Calculated properties

We ran GGA-PBEsol on the tetragonal RuCr$_{2}$V$_{3}$ (110) surface [P4/mmm] (8.2 Å thin film) and found that its γ$_{surf}$ is 3.3 J m-2.

We ran GGA-PBEsol on the tetragonal NbVO$_{4}$ (001) surface [I4$_{1}$/a] (12.6 Å thin film) (remark: doubtful: the cells may differ in a second way, such as a distortion that only some of them made, so their differences needn't come from the stated change) and found that its γ$_{surf}$ is 0.5 J m-2.